DFT results

Sr3Sc2O6 (I4/mmm) by DFT-r2SCAN -> elastic tensor component C11 175 GPa, elastic tensor component C12 111 GPa, elastic tensor component C13 64.2 GPa, elastic tensor component C33 188 GPa, elastic tensor component C44 49.9 GPa, elastic tensor component C66 90.2 GPa
A-site-ordered perovskite Sn4Cu3SrO12, 119Sn Mössbauer resonance by DFT-r2SCAN -> Sn isomer shift relative to CaSnO3 or SnO2 0.09 mm/s, electric quadrupole splitting at the tin nucleus 0.06 mm/s, principal component of the electric field gradient at the tin site -0.67 ×10²¹ V/m², electric field gradient asymmetry η at the tin nucleus 0.00
AlZn3Cu4Y2 (P-4m2) by DFT-r2SCAN -> Y 4d PDOS at E_F (states/eV/Y atom) 1.07, Cu 3d PDOS at E_F (states/eV/Cu atom) 0.11, Zn 3d PDOS at E_F (states/eV/Zn atom) 0.013, Al 3p PDOS at E_F (states/eV/Al atom) 0.80
UCr2Rb2S6 (C2/m) by r2SCAN+rVV10 -> magnitude of the Cr spin magnetic moment with spin-orbit coupling 2.83 μ_B, magnitude of the U spin magnetic moment with spin-orbit coupling 1.74 μ_B, net μ_spin (SOC) 7.88 μB per formula unit
CrLi4GeO6 (C2) by DFT-HSE06 -> calculated minimum direct band gap 2.46 eV
stage-2 LiC12 by r2SCAN+rVV10 -> principal component of the electric field gradient at the lithium site 0.09 ×10²¹ V/m², electric field gradient asymmetry η at the lithium nucleus 0.00, Li NQCC (absolute value) 0.085 MHz, position of the highest-frequency peak in the lithium NQR spectrum 0.043 MHz, principal component of the electric field gradient at the carbon site 1.75 ×10²¹ V/m², electric field gradient asymmetry η at the carbon nucleus 0.00
PdRb2I3F (Amm2) by r2SCAN+rVV10 -> V/N 34.5 Å^3/atom
ScCa3Se4 (Cmmm) by DFT-r2SCAN -> average QTAIM atomic volume of Ca 13.6 Å^3, average QTAIM atomic volume of Sc 12.3 Å^3, average QTAIM atomic volume of Se 35.4 Å^3
AuCs2Cl5 (I4mm) by r2SCAN+rVV10 -> formation enthalpy -1.47 eV atom⁻¹
Cs2Rb3IO6 (C2/m) by DFT-r2SCAN -> average electron effective mass 0.47 m_e
Ga7Ba12O (R-3) by DFT-r2SCAN -> smallest gallium–gallium separation d_min 2.45 Å, first-neighbor distance r(Ba–O) 2.79 Å, first-neighbor distance r(Ba–Ga) 3.37 Å
Y4Ga3 (R-3) by DFT-r2SCAN -> V/N 24.2 Å^3/atom
Mg2Ir4AlSi3 (P-4m2) by DFT-r2SCAN -> shear modulus 54.6 GPa, Young's modulus 148 GPa, Poisson ratio (ν) 0.36, density 9.69 g cm⁻³, inverse volume compressibility 175 GPa, universal anisotropy 0.80
V2U3Li2O15 (I4_1/amd) by r2SCAN shifted to the HSE06 gap -> energy at which direct absorption first reaches 1 per micrometre 4.40 eV, calculated absorption threshold measured from the band-gap energy 0.13 eV, energy at which direct absorption first reaches 10 per micrometre 4.47 eV, direct optical absorption coefficient α at λ = 589 nm 0.00 per μm, limiting efficiency of a 0.5-micrometre-thick solar cell based on the direct absorption spectrum 0.0 %
Ir (P6_3/mmc) by DFT-r2SCAN -> interband contribution to ε_2 at 0.5 eV 94, interband contribution to ε_2 at 0.75 eV 56, interband contribution to ε_2 at 1 eV 47, interband contribution to ε_2 at 1.25 eV 55, interband contribution to ε_2 at 1.5 eV 59, interband contribution to ε_2 at 2 eV 37
CuHf2 (C2/m) by DFT-r2SCAN -> calculated energy gap 0.00 eV
Pd6SiAs2 (P-62m) by DFT-r2SCAN -> formation enthalpy -0.51 eV atom⁻¹
KVO2(HPO4) (Pbca) by DFT-r2SCAN -> principal component of the electric field gradient at the phosphorus site -3.36 ×10²¹ V/m², electric field gradient asymmetry η at the phosphorus nucleus 0.17
In2CuY (I4/mmm) by DFT-r2SCAN -> principal component of the electric field gradient at the yttrium site 1.46 ×10²¹ V/m², electric field gradient asymmetry η at the yttrium nucleus 0.00, principal component of the electric field gradient at the copper site 0.04 ×10²¹ V/m², electric field gradient asymmetry η at the copper nucleus 0.00, Cu NQCC (absolute value) 0.222 MHz, position of the highest-frequency peak in the copper NQR spectrum 0.111 MHz
Ru4V3Ti (Pmmm) by DFT-r2SCAN -> average Ti Bader charge 1.45 e, average V Bader charge 1.11 e, average Ru Bader charge -1.19 e
Pt3Mo5 (Cmmm) by DFT-r2SCAN -> interband contribution to ε_2 at 3 eV 25, interband contribution to ε_2 at 5 eV 11
NpPbAg2Cl8 (P-1) by r2SCAN+rVV10 shifted to the HSE06 gap -> static index of refraction (electronic only) 1.96, clamped-ion dielectric permittivity ε(∞) 3.86, refractive index at 589 nm 2.04, optical anisotropy Δn in the long-wavelength limit 0.139, birefringence value (Δn) at λ = 589 nm 0.201, energy at which direct absorption first reaches 1 per micrometre 2.48 eV
Sc2InAl (P4/mmm) by DFT-r2SCAN -> Sc 3d PDOS at E_F (states/eV/Sc atom) 0.81, In 5s PDOS at E_F (states/eV/In atom) 0.012, In 5p PDOS at E_F (states/eV/In atom) 0.20, Al 3p PDOS at E_F (states/eV/Al atom) 0.17
AgNaF5 (C2/c) by DFT-r2SCAN -> principal component of the electric field gradient at the sodium site 0.95 ×10²¹ V/m², electric field gradient asymmetry η at the sodium nucleus 0.18, Na NQCC (absolute value) 2.39 MHz, position of the highest-frequency peak in the sodium NQR spectrum 1.20 MHz, principal component of the electric field gradient at the silver site -8.68 ×10²¹ V/m², electric field gradient asymmetry η at the silver nucleus 0.09